First-principles data

1. AgV2S4 [P3m1]: r2SCAN+rVV10 density 4.72 g/cm³, energy above competing phases 36 meV/atom, cohesive energy 4.52 eV/atom, states at Fermi level 0.30 per eV per atom
2. ZrCd7Sb16 [C2]: r2SCANh volume 32 Å³/atom
3. Ba2P2S6 [P21/c]: r²SCAN energy of formation -1.4 eV/atom
4. Bi1 Ge3 Te6 [No. 11], (2 0 -3)-oriented surface: r2SCAN+rVV10 surface energy 0.2 J/m2
5. Sc-Mn-Pt compound ScMnPt2 [No. 225], elements: metals: r²SCAN energy of the cheapest swap of two unlike atoms 0.23 eV
6. samarium gold antimonide Sm3Au3Sb4 [No. 220]: r2SCANh volume 25 Å³/atom
7. lanthanum bismuth titanium oxide La2Bi2Ti3O12 [No. 7]: r²SCAN volume 13 Å³/atom
8. Dy-Mn-Ir compound Dy2MnIr3 [No. 194], (10-12)-oriented surface: r²SCAN surface energy 1.9 J/m2